Calculated properties

amorphous InGaO_x (In/Ga = 1/2), O atom (bonded to 1 In and 2 Ga at 1.80 to 2.11 Å), defect-free, quenched sample 2
functional: r²SCAN with semicore states
remark: such values missed their lab check; a learned potential made the glass
¹⁷O NMR quadrupolar coupling parameter C_Q: -4.22 MHz

tetragonal O$_2$Zr, K at the Zr position, with the pure elements as reservoirs
functional: rev-vdW-DF2 with HSE06 band edges
remark: not checked against measurements
formation energy (E$_F$ = E$_g$/2): 7.46 eV
ground-state defect charge for E$_F$ − E$_V$ = E$_g$/2: -3 e